Computed values

According to r2SCAN on r2SCAN+rVV10 geometries, a C atom (bonded to H and 2 C, and to 2 Ru of the surface; one of 2 alike) of intact adsorbed (2,4-dimethylpentadienyl)(ethylcyclopentadienyl)ruthenium on pristine Ru(0001) (surface coverage 0.99 nm⁻²) (remark: partly dissociated, with a bond stretched by over 18%) has a ground-state partial charge on C from Bader analysis of -0.23 e, an atoms-in-molecules (AIM) charge on C with the core vacancy present and its charge counted of -1.11 e, a screening electrons gained by the adsorbate with the core hole (Bader count, which overstates charge transfer) of 0.90 and a range (max − min) of C 1s shifts over like atoms in the initial-state approximation of 0.07 eV. At the RPBE on r2SCAN+rVV10 geometries level, one In atom on free-standing monolayer 1H-MoS2 with a vacancy of one Mo and all its six S neighbours (remark: the same calculation in r2SCAN+rVV10 missed its lab check; the empty opening is metastable) shows an E_b at the lowest-energy site, relative to the free atom (positive = bound) of 5.30 eV and a ΔE at the most stable site, relative to an adatom on the defect-free sheet of -4.63 eV. According to PBEsol ΔSCF on r2SCAN+rVV10 geometries, an N atom (bonded to 2 C and Si, and to Hf of the surface) of intact adsorbed SiMe3(NMe2) on bare monoclinic HfO2(-111) (coverage 0.76 per nm²) (remark: its lab check passed, but had no case like this) has a N 1s binding energy (referenced to the vacuum level of the adsorbate-free surface, calibrated to one measured line) of 404.50 eV. According to DLPNO-CCSD(T)/CBS//B3LYP-D4 plus ωB97M-V/SMD solvation, the aqueous cleavage of the Al-O bond of Al(OH)2(H2O)-OAl(OH)2(H2O) (a cluster model of Al2O3) by HCl (3 further explicit waters, etchant at 1 mol/L, its parts already together, a path on which the metal first binds the new group) (remark: this method missed its lab check; the metal has fewer neighbors than in many solids, so may react far more easily than its film; the metal may hold too few waters; ωB97M-V's barriers on metals are below measured ones; forms with a further bridge, which can be much lower, were left out) has a ΔG‡(25 °C, largest rise from reactants or any earlier minimum) of 63.4 kJ mol⁻¹ and a log₁₀(k_TST/s⁻¹) per bond (25 °C, [preassociated etchant] = 1 M) of 1.7. According to transition-state theory on ωB97M-V//r2SCAN+rVV10, the reaction [C5H13O2Si]* + Ru(tmm)(CO)3 → [C5H13O2Si]Ru(tmm)(CO)2* + CO (Ru(tmm)(CO)3 = tricarbonyl(trimethylenemethane)ruthenium) at a full inhibitor layer of trimethoxy(propyl)silane (bound by Si(nPr)(OMe)3 + H* → SiC5H13O2* + CH4O; 1.6 per nm²) on amorphous Ta₂O₅ with 4.7 OH/nm² (1.27 nm² surface unit cell, gas-phase pressure of 10 Pa) (remark: not checked against measurements; an unconfirmed saddle; one patch of a glass that a learned potential made; the slab has a lower form; with estimated vibrations) has a log10 of the site-normalised net rate (s⁻¹) at 150 °C, parallel reactions not considered of -13.1, a log10 of the site-normalised net rate (s⁻¹) at 250 °C, parallel reactions not considered of -10.7 and a log10 of the site-normalised net rate (s⁻¹) at 350 °C, parallel reactions not considered of -9.0. According to binary-encounter-Bethe (BEB) theory on Hartree-Fock orbitals with an ωB97M-V threshold, gaseous OsO3F2 (name: difluorotrioxoosmium) (remark: not checked against measurements; its ionization threshold is unsure; Hartree-Fock's electronic state may differ from DFT's) has a 200 eV total electron ionisation (EI) cross-section of 7.98 Å², a 500 eV total electron ionisation (EI) cross-section of 5.30 Å² and a 1000 eV total electron ionisation (EI) cross-section of 3.38 Å². According to r2SCAN meta-GGA, a Zn atom (neighbours O at 1.89, 1.91 and 1.98 Å; H at 1.67 Å; nearest metal Zn at 3.06 Å; 1.67 Å from the defect) at interstitial H (charge -1; as H on metal; nearest metals Zn at 1.7 Å, In at 1.9 Å, Zn at 2.7 Å, Ga at 2.9 Å and Zn at 3.4 Å) in amorphous multicomponent oxide with In, Ga and Zn cations in a mole ratio of 1:1:2 (remark: not checked against measurements; a learned potential made the glass; usually not the lowest form at this charge; includes a lasting rearrangement of the glass; without the cell's charged background, about 0.2 eV higher per unit of positive charge; with the core hole its sign may differ) has a Zn 1s binding energy shift without final-state effects, relative to the Zn average in the defect-free film of 0.33 eV and a Zn 1s BE shift (initial state only, same atom, defective minus pristine) of 0.25 eV. According to ωB97M-V//r2SCAN+rVV10, the reaction H* + H* → H2(g) (recombinative desorption) at an adatom and the nearest rest atom (N-H and Ga-H) on H-covered GaN(0001)-2×2 with N adatoms (1.05 nm² cell) (remark: not checked against measurements) has an energy change of reaction, final state = separated products of 3.21 eV, a reaction energy, final state = products on the surface before desorption of 3.01 eV and a ΔE_des of the gaseous product of 0.20 eV. At the DFT (PBEsol) level, TiO₂ in its rutile form ((111) film strained 50% of the way to the lattice of RhO2, space group Imma, the ideal rutile cell's axes a ≤ b, single domain at 0 K and fixed strain) (remark: the same calculation in r2SCAN+rVV10 missed its lab check; undoped rutile TiO2 comes out much too soft) shows a smallest eigenvalue of the static dielectric tensor of 138, a second-largest eigenvalue of the total (electronic + ionic) dielectric tensor of 213 and a static dielectric constant ε_s (largest principal component) of 540. At the r2SCAN+rVV10 level, a short-circuited TaC(111)/Al₀.₆₇Sc₀.₃₃N(0001)/TaC(111) capacitor with a wurtzite film and C-terminated electrodes (thickness 8 cation layers, zigzag-chain ordering of the minority cation, B1-TaC strained to the film's in-plane lattice, single domain, abrupt interfaces, P pointing from the first layer to the last) (remark: not checked against measurements) shows an out-of-plane polar cation–anion displacement δ_z in cation plane 7 of 0.50 Å and an out-of-plane polar cation–anion displacement δ_z in cation plane 8 of 0.53 Å. At the r2SCAN-D4//PBE0-D3(BJ) level, the gas-phase reaction [Cu(NMe2)]2 → 2 Cu(NMe2) (remark: not checked against measurements) shows an enthalpy of dissociation at 298 K of 244.1 kJ mol⁻¹. According to HSE06 hybrid DFT, Os on Zr's site in monoclinic ZrO2 (space group P21/c) (net spin 3 μB at charge +1 and 2 μB at charge 0) (remark: such energies were too low in their lab check) has a photon energy of vertical emission on electron capture at charge +1, if radiative of 1.68 eV and a vertical excitation energy from the defect level to the CBM, initial charge state 0 of 3.37 eV.